{"formula": "CuBaO2", "sg": "Cmcm", "xc": "r²SCAN", "volume [Å³/atom]": 16.5}